Simulation summary

Q: What does rVV10 give for BiSbSSe2 (Cm)?
A: The arithmetic mean of the Voigt and Reuss shear moduli is 21.12 GPa, the polycrystalline Young's modulus (Hill) is 53.07 GPa, the highest Γ-point phonon frequency of the simulation cell is 227.2 1/cm and the VRH Poisson's ratio is 0.257.

Q: What does PBEsol give for LiBaScSb2 (I-4m2)?
A: The E_f is -0.9 eV per atom.

Task: estimate the PET-OMAD-S (machine-learned potential) result for Nb3GaC2 (P63/mmc).
Answer: arithmetic mean of the Voigt and Reuss shear moduli 106.0 GPa, polycrystalline Young's modulus (Hill) 267.8 GPa, c11 307.6 GPa, c12 102.3 GPa, c13 145.6 GPa and c33 296.2 GPa

Task: estimate the rev-vdW-DF2 result for Sn₂Zn₂S₂TeSe (Pm).
Answer: E_f -0.5 eV per atom

Task: estimate the r²SCAN result for SnSi₂Ge (Cm).
Answer: E_f 0.1 eV per atom

Q: What does M06-SX give for CdHg₂S₂Se (R3m)?
A: The theoretical energy gap is 0.8 eV.

Task: estimate the r²SCAN result for NaMgAuF₆ (P312).
Answer: volume 13 Å³/atom

Task: estimate the HSE06 result for HfCuNiAl (P63mc).
Answer: E_f -0.5 eV per atom

Q: What does r²SCAN give for Mg2SnSiN4 (I-42m) (at 2 GPa)?
A: The static relative permittivity is 9.

Q: What does r²SCAN give for Li₂ScYSe₄ (P2/m) (remark: doubtful)?
A: The effective mass of electrons is 0.56 m_e.

Q: What does HSEsol give for PbHg₂Zn₂Se₅ (I4̄m2)?
A: The volume is 27 Å³/atom.

Task: estimate the HSE06 result for CuGa₃Bi₂Se₂ (P4̄m2).
Answer: lowest Γ-point phonon frequency excluding acoustic modes (imaginary reported as negative) 31.92 1/cm